First-principles data

compound & symmetry & case & theory & remark & vertical emission energy for radiative hole capture at charge state +1 [eV] \\
\hline
monoclinic hafnium(IV) oxide & P21/c, monoclinic & pair made of interstitial nitrogen and interstitial hydrogen, net magnetization 0 μB (q = +2), 1 μB (q = +1), metastable geometry for q = +1 & DD-r2SCAN & one charge is never the lowest (negative U); the host also self-traps holes; such values missed their lab check & 4.32 \\